Calculated properties

| Compound | Space group | Theory | Formation energy [eV/atom] | experiment |
|---|---|---|---|---|
| triclinic sodium orthosilicate | P-1, #2 | DFT (PBEsol) | -2.09 | formation enthalpy = -503.5 kcal/mol (298 K) |